According to HISS, interstitial H close to the interface of Al2O3 on the As-terminated (001) surface of GaAs (2.4 Å into the GaAs from interface 2, the lower As-terminated (001) face of GaAs against Al2O3, bonded to 1 As at charge +1, bonded to 1 Ga at charge -1) (remark: one site in one model; its depth differs with its charge; the same calculation in HSE06 missed its lab check) has an E(+1/-1) − E_V, with E_V of GaAs of 1.33 eV.